r2SCAN+rVV10 predicts that the band of the bend of OH bonded to Si (mixed with the Si-O stretch of OH bonded to Si; motion of the slab's own bonds; 3 modes per cell) at the reacting site after the step O-H* + HfI4 → O-HfI3* + HI on α-cristobalite SiO2(101) with a single-silanol density of 4.9 nm⁻² (1.6 nm² cell) (remark: the product may have lower forms; less sure, as it couples to atoms that were held) has a share of the assigned vibration in the band of 65 %. DFT (r2SCAN) gives an O atom (bonded to 2 In and 2 Ga; 2.80 Å from the defect) at interstitial H (charge -1; as a hydroxyl; nearest metals Ga at 2.5 Å, Ga at 2.6 Å, Ga at 2.6 Å, In at 2.8 Å and In at 2.8 Å) in amorphous In-Ga-Zn oxide (In:Ga:Zn = 3:2:1) (remark: not checked against measurements; a learned potential made the glass; it may ionize in a larger cell; metals trap two of the electrons, and in HSE06 such forms are almost never as stable as charge +1; includes a lasting rearrangement of the glass; without the cell's charged background, about 0.2 eV higher per unit of positive charge; with the core hole its sign may differ) a ΔEB(O 1s, initial state) with respect to the pristine-film O average of 0.58 eV and an O 1s BE shift (initial state only, same atom, defective minus pristine) of 0.20 eV. rev-vdW-DF2 gives a single In adatom on bare θ-TaN(0001), ending in Ta a nearest-neighbor Ta distance at the lowest-energy site of 3.01 Å, a zad − z_top(clean) at the lowest-energy site of 2.47 Å, a net atomic charge from Bader analysis at the most stable site of 0.08 e and an adatom local spin magnetic moment, magnitude, by Hirshfeld analysis at the energetically most favorable site of 0.00 μB. DFT (r2SCAN) predicts that vacancy-mediated cobalt diffusion in Rh1 Si1 (Pnma) (on Si's site, paired with a vacancy of Si, axes b < a < c, rich limits set by the pure elements or spontaneous vacancies, ignoring other compounds) (remark: this method missed its lab check; diffusion in real samples may be far faster) has an activation energy of diffusion with equilibrium vacancies, Rh-rich of 1.82 eV and an activation energy of diffusion with equilibrium vacancies, Si-rich of 3.52 eV. DFT-PBEsol predicts that the band of the Hf-O stretch of O bonded to Hf and two La (one mode per cell) at the reacting site after the step HfCl4 → HfCl3* + Cl* on bare hexagonal La2O3(0001) (1.2 nm² cell) (remark: not checked against measurements; other bonds also changed, which the equation doesn't show; the product may have lower forms; rough, from few k-points) has a per-cell infrared absorption intensity summed over x and y in the surface plane of 78 km/mol. ωB97M-V//ωB97X-D3(BJ) predicts that Co(SiH3)(CO)⁺ in its rearranged geometry dissociating to Co(SiH3) + CO⁺, isolated species (remark: not checked against measurements; spin-contaminated) has a dissociation energy at 0 K of 7.83 eV. r2SCAN+rVV10 gives the reaction 1/2 H2(g) → H(surface) on (0001) face of 4H-SiC with one H on each top Si atom, after adsorbing 12.2 H atoms per nm² (0.98 nm² cell) (remark: this method missed its lab check on metals; a rebuilt layer, which a real surface needn't reach; on the hexagonally stacked one of this polytype's two terraces) a cumulative average reaction energy up to this coverage, starting from zero of 0.18 eV and a mean differential reaction energy over the coverage step from 8.1 per nm² to this coverage of 0.23 eV. r2SCAN-D4/SMD//B3LYP-D4 gives Si–O bond cleavage in SiF3-OGa(OH)2(H2O) (gallium silicate cluster model) by OH⁻ in aqueous solution (3 further explicit waters, etchant at 1 mol/L, associative path) (remark: this method missed its lab check; the vibrations don't confirm a saddle; the metal has fewer neighbors than in many solids, so may react far more easily than its film; the metal may hold too few waters; forms with a further bridge, which can be much lower, were left out) a maximum Gibbs energy rise from the reactants or any minimum to a later transition state at 25 °C of 31.7 kJ/mol and a log10 of the per-bond transition state theory rate in s⁻¹ at 25 °C in 1 M etchant of 7.2. r2SCAN+rVV10 on r2SCAN geometries gives beryllium interstitial in hydrogenated silicon nitride glass (SiN:H), 20 at.% hydrogen (charge 0, mean over cells) (remark: not checked against measurements; the glass is a bond-switching model; a lower path may be missing; may be too low, as a lower state was found; the guest binds to a flaw of the glass in some cells) a ΔE‡ for 10 Å migration from the lowest-energy site of 2.96 eV. ωB97M-V//ωB97X-D3(BJ) gives the reactant complex of the gas-phase ligand exchange SiH2(CH2CH3)(N(CH3)2) + Zn(C2H5)2 → SiH(CH2CH3)2(N(CH3)2) + ZnH(C2H5) (singlet) (remark: not checked against measurements) a H_rel (298 K, separated reactants as zero) of -31.0 kJ/mol. PBEsol on rescaled r2SCAN geometries gives interstitial H paired with Cl substituting for Mo in Mo (Im-3m) (108-site supercell) (remark: not checked against measurements; only an order of magnitude, with no vibrational entropy) a log10 of the equilibrium association constant K = [XY]/([X][Y]) in dilute solution at 100 °C (pair and free-solute concentrations per host atom) of 7.6 and a log10 of the equilibrium association constant K = [XY]/([X][Y]) in dilute solution at 400 °C (pair and free-solute concentrations per host atom) of 4.2. r2SCAN ΔSCF on r2SCAN+rVV10 geometries predicts that a surface Ti atom (bonded to 5 N, and to I of the adsorbate; 0.1 Å below the adsorbate-free surface's top heavy atom) beside intact adsorbed HI on clean (100)-oriented TiN surface (coverage 0.86 per nm²) (remark: its lab check passed, but had no case like this; its calibration, in a metal, may not carry over; at best metastable, as a reacted form is lower) has a Ti 2p3/2 binding energy (referenced to the Fermi level, calibrated to one measured line) of 454.79 eV.